Computed values

| Compound | Case | Functional | Remark | E(TS) − E(adsorbed reactants) [eV] | E(TS) − E(separated reactants) [eV] | E(TS) − E(adsorbed products) [eV] | Effective barrier with desorption included (largest climb from any state to a later one along the reaction path) [eV] |
|---|---|---|---|---|---|---|---|
| α-cristobalite SiO₂(101) with a single-silanol density of 4.9 nm⁻² | reaction O-SiH3* + H → O-SiH2* + H2 (hydrogen abstraction by a radical; following O-H* + SiH3(NiPr2) → O-SiH3* + HNiPr2; the grafted Si is bonded to one O of the surface), periodic cell with a 1.63 nm² cross section | r2SCAN+rVV10 | not checked against measurements | 0.00 | -0.09 | 0.60 | 0.08 |